We ran r2SCAN+U on Sr2FeTeO6 (P21/c, #14) and found that its density is 5.88 g/cm³ and its energy above competing phases is 17 meV/atom. When C2O2N2S2 (C2/c) is calculated with r2SCAN+D4, the density is 2.19 g/cm³ and the energy above competing phases is 377 meV/atom.